crystal; system; theory; remark; result
amorphous Ga-Zn mixed oxide with a molar Ga-to-Zn ratio of 1:2; "O atom (of a hydroxyl; neighbours Zn at 1.96 Å (which has 4 O), Zn at 2.02 Å (4 O), Zn at 2.27 Å (4 O); H at 0.990 Å; 0.99 Å from the defect) at interstitial H (charge +1; as a hydroxyl; nearest metals Zn at 2.3 Å, Zn at 2.5 Å, Ga at 2.6 Å, Zn at 2.8 Å and Ga at 2.9 Å)"; r2SCAN with half a core hole; "such values missed their lab check; a learned potential made the glass; includes a lasting rearrangement of the glass"; "O K-edge XANES onset shift (same atom, with defect minus without) 1.67 eV; change in oxygen K-edge X-ray absorption centroid energy from that of the same atom without the defect 0.97 eV"
Ga2O3 with an amorphous structure; "O atom (neighbours Ga at 1.85 Å (which has 4 O), Ga at 1.94 Å (5 O), Ga at 2.05 Å (5 O); 2.5 Å from the defect) at an O vacancy (charge +2; the missing O was bonded to 3 Ga; nearest metals Ga at 2.2 Å, Ga at 2.5 Å, Ga at 2.5 Å, Ga at 3.0 Å and Ga at 3.6 Å)"; LAK with a full core hole on r2SCAN geometries; "such values missed their lab check; a learned potential made the glass"; "O K-edge XANES onset shift (same atom, with defect minus without) -0.72 eV; change in oxygen K-edge X-ray absorption centroid energy from that of the same atom without the defect -0.38 eV"
amorphous In-Zn mixed oxide with a molar In-to-Zn ratio of 1:1; "O atom (neighbours Zn at 1.97 Å (which has 4 O), In at 2.09 Å (4 O), In at 2.16 Å (6 O), Zn at 2.23 Å (4 O); 2.84 Å from the defect) at an O vacancy (charge 0; the missing O was bonded to 3 In; nearest metals In at 2.0 Å, In at 2.3 Å, In at 2.6 Å, Zn at 3.2 Å and Zn at 3.3 Å)"; LAK with a full core hole on r2SCAN geometries; "such values missed their lab check; a learned potential made the glass; it may ionize in a larger cell"; "O K-edge XANES onset shift (same atom, with defect minus without) -0.35 eV; change in oxygen K-edge X-ray absorption centroid energy from that of the same atom without the defect 0.01 eV"
amorphous Ga-Zn mixed oxide with a molar Ga-to-Zn ratio of 5:1; "O atom (neighbours Ga at 1.86 Å (which has 4 O), Ga at 1.86 Å (4 O), Ga at 1.97 Å (4 O); 2.4 Å from the defect) at an O vacancy (charge 0; the missing O was bonded to 3 Ga; nearest metals Ga at 1.4 Å, Ga at 1.6 Å, Ga at 2.0 Å, Ga at 2.8 Å and Zn at 3.1 Å)"; LAK with a full core hole on r2SCAN geometries; "such values missed their lab check; a learned potential made the glass"; "O K-edge XANES onset shift (same atom, with defect minus without) -0.20 eV; change in oxygen K-edge X-ray absorption centroid energy from that of the same atom without the defect -0.12 eV"
amorphous 1:3:6 indium-gallium-zinc oxide; "O atom (of a hydroxyl; neighbours Zn at 1.96 Å (which has 4 O), In at 2.03 Å (4 O); H at 0.993 Å; 0.99 Å from the defect) at interstitial H (charge +1; as a hydroxyl; nearest metals Zn at 2.5 Å, Ga at 2.7 Å, In at 2.8 Å, Zn at 3.0 Å and Zn at 3.1 Å)"; r2SCAN with a full core hole; "such values missed their lab check; a learned potential made the glass"; "O K-edge XANES onset shift (same atom, with defect minus without) 1.64 eV; change in oxygen K-edge X-ray absorption centroid energy from that of the same atom without the defect 1.29 eV"
amorphous Ga-Zn mixed oxide with a molar Ga-to-Zn ratio of 1:5; "O atom (neighbours Zn at 1.93 Å (which has 4 O), Zn at 1.95 Å (3 O), Ga at 1.96 Å (4 O), Zn at 1.97 Å (4 O); 2.86 Å from the defect) at an O vacancy (charge +2; the missing O was bonded to 4 Zn; nearest metals Zn at 2.4 Å, Zn at 2.5 Å, Zn at 2.5 Å, Zn at 2.7 Å and Zn at 3.6 Å)"; r2SCAN with a full core hole; "such values missed their lab check; a learned potential made the glass"; "O K-edge XANES onset shift (same atom, with defect minus without) -0.20 eV; change in oxygen K-edge X-ray absorption centroid energy from that of the same atom without the defect 0.04 eV"
amorphous In-Ga-Zn oxide (In:Ga:Zn = 5:1:6); "O atom (neighbours Zn at 1.85 Å (which has 3 O), Ga at 1.85 Å (4 O), Zn at 2.00 Å (4 O), Zn at 2.40 Å (4 O); 3.93 Å from the defect) at an O vacancy (charge +2; the missing O was bonded to 1 In and 3 Zn; nearest metals Zn at 2.2 Å, In at 2.3 Å, Zn at 2.3 Å, Zn at 2.9 Å and Zn at 3.7 Å)"; r2SCAN with half a core hole; "such values missed their lab check; a learned potential made the glass; includes a lasting rearrangement of the glass"; "O K-edge XANES onset shift (same atom, with defect minus without) 0.22 eV; change in oxygen K-edge X-ray absorption centroid energy from that of the same atom without the defect -0.27 eV"
amorphous 4:2:3 indium-gallium-zinc oxide; O atom (of those within 4 Å) whose 1s level changes most at an O vacancy (charge +2); r2SCAN with half a core hole; "such values missed their lab check; a learned potential made the glass; some sites aren't minima in HSE06; some sites include a lasting rearrangement of the glass"; "per-atom defect-induced shift of the O K-edge onset, averaged over the 5 O sites coordinated by 2 In, 1 Ga and 1 Zn 0.07 eV; per-atom defect-induced shift of the O K-edge onset, averaged over the 3 O sites coordinated by 3 In 0.00 eV; O K-edge onset shift relative to the same atom without the defect, averaged over the 3 sites bonded to 3 In and 1 Zn -0.46 eV; O K-edge XAS center-of-mass shift vs. the same atom with no defect (avg. of 24 sites) -0.11 eV; shift of the intensity-weighted mean energy of the oxygen K-edge absorption from the same atom's defect-free value, minimum over 24 sites -0.60 eV; O K-edge XANES centroid shift vs. the same atom without the defect (max of 24 sites) 0.43 eV"
amorphous 1:2:1 indium-gallium-zinc oxide; O atom (of those within 4 Å) whose 1s level changes most at an O vacancy (charge 0); r2SCAN with half a core hole; "such values missed their lab check; a learned potential made the glass; some sites include a lasting rearrangement of the glass"; "mean change in the oxygen K-edge X-ray absorption onset energy of the same atom on introducing the defect (32 sites) -0.31 eV; change in onset energy of an atom's O K-edge absorption on introducing the defect, lowest of 32 sites -1.21 eV; change in onset energy of an atom's O K-edge absorption on introducing the defect, highest of 32 sites 0.28 eV; 1σ scatter of the energy shift of the O K-edge XAS onset over 32 sites 0.34 eV; O K-edge onset shift relative to the same atom without the defect, averaged over the 7 sites bonded to 2 Ga and 1 Zn -0.13 eV; O K-edge onset shift relative to the same atom without the defect, averaged over the 3 sites bonded to 2 In and 1 Ga -0.40 eV"
amorphous In-Ga oxide (In:Ga = 2:1); "O atom (neighbours Ga at 1.91 Å (which has 4 O), In at 2.12 Å (5 O), In at 2.21 Å (5 O), In at 2.31 Å (6 O); 2.32 Å from the defect) at an O vacancy (charge 0; the missing O was bonded to 4 In; nearest metals In at 1.7 Å, In at 1.9 Å, In at 2.3 Å, In at 2.4 Å and Ga at 3.5 Å)"; LAK with a full core hole on r2SCAN geometries; "such values missed their lab check; a learned potential made the glass; it may ionize in a larger cell"; "O K-edge XANES onset shift (same atom, with defect minus without) -0.86 eV; change in oxygen K-edge X-ray absorption centroid energy from that of the same atom without the defect -0.17 eV"
amorphous In-Ga-Zn oxide (In:Ga:Zn = 10:1:1); "O atom (neighbours Ga at 1.88 Å (which has 5 O), Zn at 1.93 Å (4 O), In at 2.13 Å (5 O); 1.88 Å from the defect) at an O vacancy (charge +2; the missing O was bonded to 2 In and 1 Zn; nearest metals Zn at 2.2 Å, In at 2.3 Å, In at 2.9 Å, Ga at 3.0 Å and In at 3.6 Å)"; r2SCAN with half a core hole; "such values missed their lab check; a learned potential made the glass"; "O K-edge XANES onset shift (same atom, with defect minus without) 0.10 eV; change in oxygen K-edge X-ray absorption centroid energy from that of the same atom without the defect 0.30 eV"
amorphous 1:1:4 indium-gallium-zinc oxide; "O atom (of a hydroxyl; neighbours Ga at 1.87 Å (which has 4 O), Ga at 1.94 Å (5 O); H at 0.990 Å; 0.99 Å from the defect) at interstitial H (charge +1; as a hydroxyl; nearest metals Zn at 2.3 Å, Ga at 2.4 Å, Zn at 2.5 Å, Ga at 2.6 Å and Zn at 3.1 Å)"; r2SCAN with half a core hole; "such values missed their lab check; a learned potential made the glass; includes a lasting rearrangement of the glass"; "O K-edge XANES onset shift (same atom, with defect minus without) 1.77 eV; change in oxygen K-edge X-ray absorption centroid energy from that of the same atom without the defect 1.25 eV"
amorphous In-Zn mixed oxide with a molar In-to-Zn ratio of 1:3; "O atom (neighbours Zn at 1.92 Å (which has 4 O), Zn at 1.95 Å (3 O), Zn at 1.98 Å (4 O), Zn at 2.05 Å (4 O); 2.71 Å from the defect) at an O vacancy (charge 0; the missing O was bonded to 1 In and 3 Zn; nearest metals Zn at 1.5 Å, Zn at 1.5 Å, In at 2.1 Å, Zn at 2.5 Å and Zn at 3.0 Å)"; LAK with a full core hole on r2SCAN geometries; "such values missed their lab check; a learned potential made the glass; it may ionize in a larger cell"; "O K-edge XANES onset shift (same atom, with defect minus without) -0.55 eV; change in oxygen K-edge X-ray absorption centroid energy from that of the same atom without the defect -0.22 eV"
amorphous 2:1:1 indium-gallium-zinc oxide; "O atom (neighbours In at 2.05 Å (which has 4 O), In at 2.07 Å (5 O), In at 2.12 Å (5 O); 2.22 Å from the defect) at an O vacancy (charge +2; the missing O was bonded to 2 In and 2 Ga; nearest metals In at 2.2 Å, In at 2.5 Å, Ga at 2.5 Å, Ga at 2.6 Å and In at 3.0 Å)"; r2SCAN with half a core hole; "such values missed their lab check; a learned potential made the glass; includes a lasting rearrangement of the glass"; "O K-edge XANES onset shift (same atom, with defect minus without) 0.37 eV; change in oxygen K-edge X-ray absorption centroid energy from that of the same atom without the defect -0.16 eV"
melt-quenched amorphous InGaZnO4 (quench rate 270 K/ps); "O atom (neighbours Ga at 1.85 Å (which has 4 O), Ga at 1.95 Å (5 O), Zn at 2.10 Å (4 O), In at 2.24 Å (5 O); 2.92 Å from the defect) at an O vacancy (charge +2; the missing O was bonded to 2 In and 1 Ga; nearest metals In at 2.6 Å, In at 2.6 Å, Zn at 2.8 Å, In at 2.9 Å and Ga at 3.1 Å)"; r2SCAN with half a core hole; "such values missed their lab check; a learned potential made the glass"; "O K-edge XANES onset shift (same atom, with defect minus without) 0.42 eV; change in oxygen K-edge X-ray absorption centroid energy from that of the same atom without the defect 0.48 eV"
amorphous Ga-Zn oxide (Ga:Zn = 2:1); "O atom (neighbours Ga at 1.80 Å (which has 4 O), Ga at 1.85 Å (4 O), Zn at 2.00 Å (4 O); 3.36 Å from the defect) at an O vacancy (charge +2; the missing O was bonded to 2 Ga and 1 Zn; nearest metals Zn at 2.6 Å, Ga at 2.9 Å, Ga at 3.0 Å, Ga at 3.1 Å and Ga at 3.2 Å)"; r2SCAN with a full core hole; "such values missed their lab check; a learned potential made the glass"; "O K-edge XANES onset shift (same atom, with defect minus without) 0.07 eV; change in oxygen K-edge X-ray absorption centroid energy from that of the same atom without the defect -0.03 eV"
amorphous 1:4:1 indium-gallium-zinc oxide; "O atom (of a hydroxyl; neighbours Ga at 2.08 Å (which has 5 O), In at 2.18 Å (5 O), In at 2.38 Å (6 O); H at 0.989 Å; 0.99 Å from the defect) at interstitial H (charge +1; as a hydroxyl; nearest metals Ga at 2.4 Å, Zn at 2.5 Å, In at 2.6 Å, In at 2.8 Å and Zn at 3.4 Å)"; r2SCAN with a full core hole; "such values missed their lab check; a learned potential made the glass"; "O K-edge XANES onset shift (same atom, with defect minus without) 2.11 eV; change in oxygen K-edge X-ray absorption centroid energy from that of the same atom without the defect 0.82 eV"
amorphous 5:1:3 indium-gallium-zinc oxide; "O atom (of a hydroxyl; neighbours In at 2.18 Å (which has 5 O), In at 2.20 Å (6 O), Zn at 2.38 Å (5 O); H at 0.998 Å; 1.0 Å from the defect) at interstitial H (charge +1; as a hydroxyl; nearest metals Zn at 2.4 Å, Ga at 2.4 Å, In at 2.4 Å, In at 2.5 Å and Zn at 2.6 Å)"; r2SCAN with half a core hole; "such values missed their lab check; a learned potential made the glass"; "O K-edge XANES onset shift (same atom, with defect minus without) 1.99 eV; change in oxygen K-edge X-ray absorption centroid energy from that of the same atom without the defect 1.36 eV"
In2O3 with an amorphous structure; "O atom (of a hydroxyl; neighbours In at 2.10 Å (which has 5 O), In at 2.27 Å (6 O); H at 0.981 Å; 0.98 Å from the defect) at interstitial H (charge +1; as a hydroxyl; nearest metals In at 2.6 Å, In at 2.6 Å, In at 2.6 Å, In at 2.7 Å and In at 2.8 Å)"; r2SCAN with a full core hole; "such values missed their lab check; a learned potential made the glass"; "O K-edge XANES onset shift (same atom, with defect minus without) 1.70 eV; change in oxygen K-edge X-ray absorption centroid energy from that of the same atom without the defect 1.14 eV"
amorphous In-Ga-Zn oxide (In:Ga:Zn = 3:1:1); O atom (of those within 4 Å) whose 1s level changes most at an O vacancy (charge +2); r2SCAN with half a core hole; "such values missed their lab check; a learned potential made the glass; some sites aren't minima in HSE06; some sites include a lasting rearrangement of the glass"; "mean change in the oxygen K-edge X-ray absorption onset energy of the same atom on introducing the defect (34 sites) -0.15 eV; change in onset energy of an atom's O K-edge absorption on introducing the defect, lowest of 34 sites -1.48 eV; change in onset energy of an atom's O K-edge absorption on introducing the defect, highest of 34 sites 0.71 eV; 1σ scatter of the energy shift of the O K-edge XAS onset over 34 sites 0.45 eV; per-atom defect-induced shift of the O K-edge onset, averaged over the 5 O sites coordinated by 2 In, 1 Ga and 1 Zn -0.09 eV"